Relaxed structures from a DFT study of C on O's site next to Nb on Hf's site in HfO2 (P21/c)

They can include metastable forms and reference structures, such as a clean host or a free molecule. Learned potentials proposed many of the starting structures, and made any amorphous part.

A periodic cell (CHf47NbO95, charge +2, net moment 1 μB), relaxed in r2SCAN:
144
Lattice="-4.2421 10.3633 -5.2226 4.2421 10.3633 5.2226 11.0983 -5.1817 -5.2226" pbc="T T T"
Hf 7.704 7.623 -8.995
O 6.316 6.403 -7.922
O 6.637 3.9 -7.722
O 6.697 9.086 -7.72
O 8.479 1.715 -7.035
O 3.42 6.875 -7.038
Hf 5.043 2.763 -6.748
Hf -0.016 8.003 -6.738
Hf 5.105 7.992 -6.741
Nb 7.175 5.246 -6.353
Hf 7.3 0.211 -6.31
Hf 2.203 5.399 -6.315
Hf 2.192 10.58 -6.313
Hf 7.324 10.592 -6.314
C 8.411 6.852 -6.148
O 9.028 -0.857 -6.033
O 3.93 4.299 -6.015
O 8.907 4.301 -6.043
O -1.205 9.504 -6.002
O 3.919 9.487 -6.042
O 9.08 9.562 -6.045
O 10.84 -3.834 -5.337
O 5.733 1.348 -5.326
O 10.858 1.331 -5.345
O 0.637 6.519 -5.338
O 5.77 6.454 -5.327
O 10.916 6.51 -5.33
O 0.619 11.694 -5.323
O 5.734 11.708 -5.342
O 10.865 11.702 -5.335
O 6.255 3.874 -5.077
O 1.118 9.039 -5.107
O 6.216 9.032 -5.123
O 8.282 6.387 -4.821
O 8.056 0.89 -4.416
O 2.939 6.059 -4.412
O 2.939 11.241 -4.426
O 8.041 11.236 -4.419
O -2.211 11.236 -4.323
Hf 9.754 15.313 -4.166
Hf 9.755 -0.198 -4.14
Hf 9.845 4.943 -4.146
Hf 4.624 4.96 -4.105
Hf -0.462 10.165 -4.117
Hf 4.639 10.162 -4.143
Hf 9.764 10.164 -4.132
Hf 6.869 2.372 -3.677
Hf 12 2.358 -3.7
Hf 1.757 7.571 -3.705
Hf 6.823 7.632 -3.679
Hf 12.012 7.55 -3.696
Hf 1.767 12.748 -3.701
Hf 6.854 12.737 -3.712
Hf 11.998 12.715 -3.715
O 8.631 -1.742 -3.417
O 3.466 3.456 -3.397
O 8.543 3.581 -3.411
O -1.642 8.643 -3.414
O 3.486 8.644 -3.416
O 8.561 8.68 -3.41
O 3.483 13.838 -3.412
O 8.59 13.811 -3.426
O -1.663 13.753 -3.319
O 10.417 6.42 -2.751
O 5.303 1.251 -2.714
O 10.41 1.257 -2.731
O 5.299 6.45 -2.725
O 0.18 6.457 -2.726
O 0.179 11.644 -2.704
O 5.296 11.606 -2.723
O 10.412 11.617 -2.722
O 5.321 16.808 -2.723
O 5.807 -1.262 -2.497
O 0.682 3.937 -2.501
O 5.775 3.923 -2.487
O 10.912 3.921 -2.521
O 0.673 9.118 -2.496
O 5.81 9.084 -2.508
O 10.895 9.094 -2.499
O 0.712 14.32 -2.513
O 5.806 14.286 -2.502
O 7.69 6.773 -1.968
O 2.49 1.714 -1.781
O 7.631 1.721 -1.82
O 12.717 1.744 -1.802
O 2.499 6.899 -1.797
O 12.72 6.914 -1.802
O 2.507 12.094 -1.805
O 7.605 12.06 -1.815
O 2.516 17.269 -1.813
Hf -0.901 2.812 -1.542
Hf 4.211 2.796 -1.506
Hf 9.336 2.822 -1.523
Hf -0.906 7.97 -1.549
Hf 4.209 7.975 -1.512
Hf 9.338 7.983 -1.542
Hf -0.794 13.221 -1.451
Hf 4.233 13.176 -1.52
Hf 1.319 0.209 -1.071
Hf 1.328 5.402 -1.095
Hf 6.438 5.386 -1.09
Hf 11.551 5.401 -1.095
Hf 1.358 10.587 -1.102
Hf 6.429 10.568 -1.074
Hf 1.351 15.782 -1.093
O 3.019 4.279 -0.763
O 8.141 4.284 -0.779
O 13.278 4.32 -0.82
O 8.132 9.439 -0.791
O 3.052 9.49 -0.809
O 3.058 14.681 -0.807
O 4.856 6.492 -0.108
O 9.991 6.521 -0.124
O 4.866 11.69 -0.109
O 0.238 3.845 0.098
O 5.351 3.845 0.117
O 10.475 3.857 0.1
O 0.191 9.027 0.098
O 5.359 9.015 0.108
O 10.476 9.037 0.114
O 0.27 14.218 0.121
O 5.372 14.206 0.111
O 0.238 19.392 0.12
O 2.05 6.01 0.833
O 7.211 6.101 0.76
O 12.307 6.055 0.801
O 2.077 11.212 0.82
O 7.187 11.237 0.799
O 2.083 16.418 0.803
Hf 3.777 4.946 1.108
Hf 8.903 4.971 1.087
Hf 3.794 10.143 1.096
Hf 8.897 10.135 1.093
Hf 3.805 15.33 1.081
Hf 6.005 7.557 1.522
Hf 11.122 7.557 1.521
Hf 5.996 12.728 1.53
O 2.615 8.623 1.787
O 7.714 8.661 1.83
O 2.62 13.823 1.794
O 4.43 6.446 2.497
O 4.427 11.621 2.505
O 4.924 9.114 2.732
Hf 3.358 7.983 3.692

A periodic cell (CHf47NbO95, charge -1), relaxed in r2SCAN:
144
Lattice="-4.2421 10.3633 -5.2226 4.2421 10.3633 5.2226 11.0983 -5.1817 -5.2226" pbc="T T T"
Hf 7.746 7.549 -8.936
O 6.139 6.556 -7.97
C 6.753 4.013 -7.679
O 6.674 9.134 -7.726
O 8.517 1.698 -7.027
O 3.364 6.92 -7.011
O 8.474 6.85 -7.045
Hf 5.137 2.852 -6.749
Hf -0.016 7.989 -6.749
Hf 5.103 7.991 -6.747
Nb 7.268 5.346 -6.403
Hf 7.311 0.223 -6.315
Hf 2.2 5.398 -6.304
Hf 2.199 10.582 -6.308
Hf 7.313 10.585 -6.314
O -1.179 9.511 -6.053
O 9.032 -0.875 -6.029
O 3.892 4.302 -6.005
O 9.021 4.354 -6.046
O 3.92 9.514 -6.033
O 9.02 9.476 -6.032
O 5.741 6.474 -5.375
O 10.868 -3.846 -5.343
O 5.754 1.343 -5.327
O 10.854 1.339 -5.337
O 0.62 6.518 -5.333
O 10.848 6.516 -5.331
O 0.629 11.702 -5.332
O 5.741 11.692 -5.338
O 10.836 11.696 -5.337
O 6.229 3.867 -5.061
O 1.122 9.028 -5.111
O 6.227 9.008 -5.114
O 8.056 0.872 -4.412
O 8.042 6.03 -4.372
O 2.931 6.053 -4.406
O -2.159 11.237 -4.435
O 2.931 11.224 -4.4
O 8.053 11.221 -4.417
Hf 9.772 -0.214 -4.133
Hf 4.657 4.964 -4.131
Hf 9.75 4.977 -4.134
Hf -0.456 10.141 -4.14
Hf 4.662 10.146 -4.136
Hf 9.778 10.142 -4.129
Hf 9.812 15.331 -4.104
Hf 6.875 2.376 -3.697
Hf 11.98 2.382 -3.702
Hf 6.889 7.535 -3.714
Hf 11.986 7.55 -3.695
Hf 1.758 7.558 -3.697
Hf 1.757 12.736 -3.693
Hf 6.891 12.735 -3.69
Hf 11.962 12.77 -3.691
O -1.586 8.599 -3.456
O 8.583 -1.7 -3.412
O 8.606 3.444 -3.425
O 3.48 3.461 -3.41
O 3.486 8.636 -3.426
O 8.601 8.631 -3.42
O -1.636 13.819 -3.411
O 3.48 13.816 -3.427
O 8.566 13.843 -3.425
O 5.3 1.261 -2.721
O 10.411 1.268 -2.726
O 0.195 6.437 -2.72
O 5.305 6.445 -2.735
O 10.418 6.436 -2.717
O 0.185 11.614 -2.722
O 5.289 11.624 -2.726
O 10.413 11.584 -2.718
O 5.299 16.803 -2.724
O 5.791 -1.248 -2.497
O 0.682 3.926 -2.495
O 5.788 3.928 -2.478
O 10.913 3.927 -2.493
O 0.691 9.109 -2.495
O 5.798 9.116 -2.505
O 10.918 9.091 -2.494
O 0.67 14.282 -2.487
O 5.786 14.293 -2.496
O 2.501 1.731 -1.806
O 7.611 1.734 -1.791
O 12.728 1.72 -1.807
O 2.507 6.909 -1.797
O 7.603 6.921 -1.783
O 12.735 6.899 -1.799
O 2.493 12.094 -1.792
O 7.616 12.079 -1.818
O 2.495 17.28 -1.796
Hf -0.888 2.808 -1.523
Hf 4.221 2.81 -1.517
Hf 9.341 2.809 -1.521
Hf -0.903 7.994 -1.531
Hf 4.233 7.994 -1.53
Hf 9.339 7.987 -1.518
Hf -0.906 13.157 -1.521
Hf 4.224 13.17 -1.525
Hf 1.329 0.213 -1.1
Hf 1.325 5.404 -1.087
Hf 6.44 5.401 -1.085
Hf 11.566 5.393 -1.071
Hf 1.321 10.578 -1.086
Hf 6.452 10.592 -1.1
Hf 1.324 15.765 -1.077
O 3.044 4.316 -0.802
O 8.161 4.323 -0.815
O 13.273 4.303 -0.805
O 3.049 9.5 -0.818
O 8.17 9.504 -0.813
O 3.05 14.683 -0.821
O 4.865 6.515 -0.116
O 9.975 6.515 -0.109
O 4.869 11.697 -0.116
O 0.247 3.849 0.111
O 5.355 3.849 0.126
O 10.464 3.844 0.114
O 0.231 9.031 0.107
O 5.362 9.024 0.103
O 10.475 9.028 0.114
O 0.24 14.202 0.114
O 5.352 14.209 0.114
O 0.264 19.386 0.055
O 2.062 6.048 0.815
O 7.173 6.037 0.82
O 12.287 6.054 0.823
O 2.062 11.22 0.813
O 7.18 11.231 0.81
O 2.054 16.379 0.814
Hf 3.783 4.964 1.097
Hf 8.904 4.963 1.091
Hf 3.792 10.145 1.079
Hf 8.906 10.152 1.085
Hf 3.775 15.333 1.087
Hf 6.005 7.556 1.519
Hf 11.123 7.554 1.527
Hf 6.005 12.741 1.521
O 2.611 8.639 1.793
O 7.731 8.632 1.789
O 2.618 13.805 1.797
O 4.434 6.436 2.496
O 4.434 11.617 2.491
O 4.928 9.108 2.699
Hf 3.353 7.994 3.696

A periodic cell (CHf47NbO95, charge -2, net moment 1 μB), relaxed in r2SCAN:
144
Lattice="-4.2421 10.3633 -5.2226 4.2421 10.3633 5.2226 11.0983 -5.1817 -5.2226" pbc="T T T"
Hf 7.746 7.537 -8.921
O 6.099 6.568 -7.999
C 6.743 3.986 -7.719
O 6.672 9.14 -7.725
O 8.541 1.659 -7.041
O 3.357 6.927 -7.004
O 8.474 6.9 -7.049
Hf 5.157 2.87 -6.769
Hf -0.015 7.989 -6.75
Hf 5.115 7.986 -6.741
Nb 7.25 5.344 -6.353
Hf 7.315 0.223 -6.32
Hf 2.203 5.398 -6.302
Hf 2.2 10.58 -6.306
Hf 7.312 10.589 -6.313
O -1.171 9.515 -6.058
O 9.029 -0.893 -6.018
O 3.893 4.313 -6.005
O 9.055 4.312 -6.02
O 3.921 9.512 -6.028
O 9.031 9.502 -6.041
O 10.878 -3.848 -5.353
O 5.759 1.334 -5.331
O 10.859 1.338 -5.333
O 0.616 6.521 -5.336
O 5.688 6.534 -5.306
O 10.848 6.517 -5.33
O 0.632 11.704 -5.334
O 5.735 11.696 -5.337
O 10.828 11.702 -5.336
O 1.125 9.027 -5.11
O 6.241 9.034 -5.114
O 6.212 3.846 -5.044
O 8.063 0.878 -4.418
O 2.916 6.041 -4.395
O 8.028 6.016 -4.374
O -2.155 11.231 -4.436
O 2.928 11.222 -4.396
O 8.052 11.226 -4.415
Hf 9.773 -0.219 -4.13
Hf 4.662 4.969 -4.134
Hf 9.75 4.961 -4.144
Hf -0.456 10.138 -4.137
Hf 4.662 10.147 -4.137
Hf 9.78 10.145 -4.131
Hf 9.825 15.324 -4.093
Hf 6.871 2.37 -3.7
Hf 11.984 2.381 -3.7
Hf 6.877 7.539 -3.716
Hf 11.983 7.548 -3.696
Hf 1.756 7.555 -3.694
Hf 1.754 12.739 -3.691
Hf 6.888 12.737 -3.685
Hf 11.948 12.801 -3.676
O -1.573 8.594 -3.458
O 8.57 -1.686 -3.404
O 8.595 3.448 -3.41
O 3.478 3.461 -3.409
O 3.49 8.63 -3.426
O 8.605 8.625 -3.432
O -1.629 13.82 -3.428
O 3.48 13.813 -3.429
O 8.527 13.866 -3.421
O 5.298 1.261 -2.723
O 10.409 1.271 -2.725
O 0.209 6.423 -2.723
O 5.301 6.441 -2.711
O 10.418 6.433 -2.719
O 0.189 11.611 -2.725
O 5.281 11.621 -2.724
O 10.407 11.572 -2.714
O 5.298 16.805 -2.725
O 5.786 -1.243 -2.496
O 0.683 3.918 -2.489
O 5.788 3.928 -2.473
O 10.909 3.924 -2.494
O 0.701 9.107 -2.494
O 5.801 9.115 -2.508
O 10.921 9.085 -2.493
O 0.674 14.286 -2.491
O 5.777 14.296 -2.493
O 2.503 1.734 -1.807
O 7.61 1.729 -1.787
O 12.727 1.729 -1.805
O 2.505 6.915 -1.787
O 7.603 6.919 -1.787
O 12.738 6.893 -1.802
O 2.491 12.096 -1.791
O 7.611 12.077 -1.819
O 2.495 17.283 -1.797
Hf -0.885 2.803 -1.519
Hf 4.221 2.812 -1.518
Hf 9.338 2.812 -1.52
Hf -0.905 7.996 -1.527
Hf 4.232 7.994 -1.528
Hf 9.34 7.982 -1.524
Hf -0.925 13.155 -1.529
Hf 4.222 13.171 -1.524
Hf 1.33 0.211 -1.103
Hf 1.324 5.401 -1.085
Hf 6.436 5.402 -1.084
Hf 11.568 5.392 -1.067
Hf 1.316 10.578 -1.085
Hf 6.455 10.595 -1.104
Hf 1.32 15.768 -1.068
O 3.051 4.324 -0.806
O 8.155 4.321 -0.812
O 13.268 4.297 -0.806
O 3.056 9.51 -0.825
O 8.17 9.502 -0.819
O 3.048 14.683 -0.827
O 4.865 6.519 -0.107
O 9.964 6.513 -0.114
O 4.872 11.698 -0.118
O 0.278 19.39 0.025
O 10.456 3.845 0.112
O 0.249 3.851 0.115
O 5.356 3.851 0.126
O 0.266 9.031 0.118
O 5.364 9.023 0.098
O 10.472 9.022 0.113
O 0.241 14.204 0.118
O 5.348 14.208 0.116
O 2.065 6.047 0.818
O 7.172 6.037 0.821
O 12.271 6.054 0.822
O 2.068 11.225 0.81
O 7.18 11.228 0.809
O 2.055 16.372 0.807
Hf 3.787 4.965 1.1
Hf 8.903 4.965 1.091
Hf 3.795 10.146 1.074
Hf 8.911 10.153 1.078
Hf 3.767 15.336 1.087
Hf 6.004 7.558 1.52
Hf 11.127 7.553 1.528
Hf 6.007 12.744 1.521
O 2.618 8.639 1.789
O 7.733 8.631 1.784
O 2.619 13.802 1.799
O 4.433 6.439 2.499
O 4.437 11.615 2.487
O 4.934 9.111 2.687
Hf 3.356 7.998 3.695
